DFT results

1. ZrCoGe (Pnma), +1% biaxial strain in the (001) plane, other dimensions held: DFT-r2SCAN mean distance to the nearest neighbour 2.515 Å, shortest distance from Zr to its first shell of neighbours 2.736 Å, longest distance from Zr to its first shell of neighbours 3.517 Å
2. orthorhombic CdHg₂ZnS₄ (Ama2): SevenNet-0 (machine-learned potential) bulk modulus 52 GPa
3. orthorhombic SnTiVN₄ (Cmc2₁): DFT-HSE06 density of states within about 0.4 eV of the Fermi level 0.162 states/eV per atom
4. AlB2-type zirconium diboride (P6/mmm), -1% uniaxial strain along [0001]: DFT-r2SCAN density of states within about 0.2 eV of the Fermi level 0.107 states/eV per atom, energy relative to the unstrained cell 1.332 meV/atom, uniaxial stress, positive in tension -4.086 GPa
5. monoclinic Hg₂Cd₃Se₃Te₂ (Cm): DFT-r2SCAN formation energy -0.48 eV per atom
6. hexagonal YNi₂Ga (P6₃/mmc), -4.5% biaxial strain in the (0001) plane: AM05 density of states within about 0.2 eV of the Fermi level 0.616 states/eV per atom
7. Ni2AuCuIn2 (P-6m2): DFT-PBEsol lowest optical phonon at the zone centre (negative if imaginary) -55.04 cm⁻¹
8. orthorhombic Mn₂In (Cmcm): DFT-PBEsol (remark: not the ground state) density of states within about 0.2 eV of the Fermi level 0.806 states/eV per atom, spin polarisation near the Fermi level -7.85 %, largest spin moment on one atom 2.971 μB
9. Hf3Sn (P63/mmc): DFT-PBEsol volume 20.9 Å³ per atom
10. rhombohedral TiTaV₂O₆ (R3): MACE-MPA-0 (machine-learned potential) bulk modulus 188 GPa
11. rhombohedral Hf₂NbMn₃ (R3̄m): DFT-r2SCAN volume 16.2 Å³ per atom
12. monoclinic C₈H₇SbTe₂ (P2₁), -1% biaxial strain in the (001) plane: r2SCAN+D3(BJ) longest distance from Sb to its first shell of neighbours 1.777 Å, strain normal to the (001) plane 1.429 %
13. orthorhombic ZrV₂C (Cmcm): MACE-MPA-0 (machine-learned potential) bulk modulus 188 GPa
14. rhombohedral Ta₂RuCo₃ (R3̄m): DFT-PBEsol reflectance at 589 nm 65.85 %, refractive index at 589 nm 2.982, extinction coefficient at 589 nm 4.367, refractive index at 193 nm 1.274, extinction coefficient at 193 nm 2.457
15. orthorhombic Mo₃Ru₄Co (Cmm2): DFT-HSE06 volume 13.7 Å³ per atom
16. KFeO6I (P312), at 5 GPa: DFT-HSE06 volume 13.4 Å³ per atom
17. tetragonal WMn₂Ge (P4/mmm), +1.5% biaxial strain in the (001) plane: r2SCAN-L volume 13.0 Å³ per atom
18. C49 zirconium disilicide, at 15 GPa: DFT-r2SCAN longest distance from Zr to its first shell of neighbours 2.874 Å, change in volume -9.249 %
19. tetragonal LaPtPb₂Si (I4mm), +2.4% uniaxial strain along [110], other dimensions held: DFT-PBEsol density of states within about 0.2 eV of the Fermi level 0.321 states/eV per atom, energy relative to the unstrained cell 4.783 meV/atom, uniaxial stress, positive in tension 2.493 GPa
20. tetragonal SmCuGe (P4/nmm): DFT-r2SCAN (remark: not the ground state) density of states within about 0.2 eV of the Fermi level 1.684 states/eV per atom, spin polarisation near the Fermi level 75.58 %, largest spin moment on one atom 5.313 μB
21. trigonal Au₃Ag₄Co₂In₃ (P3m1): DFT-HSE06 density of states within about 0.4 eV of the Fermi level 0.269 states/eV per atom, spin polarisation near the Fermi level -17.72 %, largest spin moment on one atom 1.979 μB
22. orthorhombic Zn₂SnGeAs₄ (Aem2): DFT-r2SCAN density 5.368 g/cm³, mean distance to the nearest neighbour 2.450 Å, lattice constant a 8.161 Å, lattice constant b 8.171 Å, lattice constant c 11.54 Å
23. triclinic AlSH (P1), on the lattice of GaSH: DD-PBE0 calculated band gap 3.30 eV
24. quaternary Heusler MnRhCoSn: SOGGA11 formation energy -0.33 eV per atom